Calculated properties

| Compound | Symmetry | System | Functional | Remark | Energy relative to the P-6m2 ordering with 0% unlike pairs [meV/atom] |
|---|---|---|---|---|---|
| Ba2Cu2BiAs | Pmma | - | PBEsol | - | -11.13 |
| WMoS4 | P-6m2 | ordered P-6m2 structure with 50% unlike-atom pairs | GFN1-xTB (tight binding) | doubtful: it relaxed to a cell whose proportions differ from the given one's by over 8% | 3.054 |
| Cs2AgAuS2 | Ama2 | - | r2SCAN | doubtful: it includes the strain energy of another functional's geometry | 2.637 |
| WMoSe4 | Pm | - | rev-vdW-DF2 | - | -1.634 |